BaNiO6Te (P312), NM calculation
functional: r2SCAN+rVV10
formation enthalpy: -1.7 eV per atom

BSe (boron monoselenide) (R3m)
functional: optB88-vdW
V/N: 17 Å³/atom

Ba2PdAu (Amm2)
functional: r2SCAN meta-GGA
formation enthalpy: -0.7 eV per atom

beryllium-doped BAs with a dopant concentration of 10^19.43 cm⁻³, annealed at 575 °C after growth at 775 °C, an anion share of 0 and a hydrogen partial pressure of 10^−3 bar
functional: VASP (PBEsol with hybrid band edges)
decimal logarithm of the hole number density per cubic centimetre: 19.43
acceptor ionization energy: 0.0474 eV
log10 of the compensating charge concentration in cm⁻³: 12.06
dopant supersaturation: 0.235 eV

TiN2 (titanium dinitride) (I4/mcm), (110) face
functional: DFT (PBE)
γ_surf: 1.6 J/m^2

Ni6Sn6Ta5 (P3_1)
functional: r2SCAN meta-GGA
crystal density: 10.50 g/cm3
energy relative to the most stable decomposition products: 11 meV per atom
cohesive energy of the solid: 5.36 eV per atom
density of states at the Fermi level: 0.29 per eV per atom

LaLiTe2 (R-3m)
functional: r2SCAN+rVV10
calculated energy band gap: 1.4 eV

Ge dopant in Al36Ga12N48
functional: VASP (PBEsol, Makov-Payne)
depth of the (+/−) level: -0.111 eV
U_eff: 0.322 eV
optical ionisation energy (E_opt): 1.46 eV

Ba2O3Pd (Immm)
functional: HSE06 hybrid DFT
calculated smallest direct gap: 2.13 eV

Pd3Sb (Fm-3m)
functional: r2SCAN meta-GGA
net magnetization: 0.0 μ_B/atom

Ga2NiSc (010) surface (Cmcm)
functional: r2SCAN meta-GGA
DFT-r2SCAN reaction barrier for NH3 dissociation starting from the free molecule and clean surface: 0.00 eV
r2SCAN activation energy for dissociation of adsorbed NH3: 0.97 eV
r²SCAN transition state energy for dissociative chemisorption of NH3: -0.16 eV
Ead (intact NH3, r2SCAN): -1.13 eV
r2SCAN dissociative adsorption energy of NH3 (adjacent fragments): -1.16 eV

Ag2GeTe3 (Imm2)
functional: r2SCAN+rVV10
net magnetization: 0.0 μ_B/atom